Calculated properties

According to DFT (PBEsol), hexagonal RbTe$_2$Y (P6$_3$/mmc) has a formation energy of -1.39 eV per atom.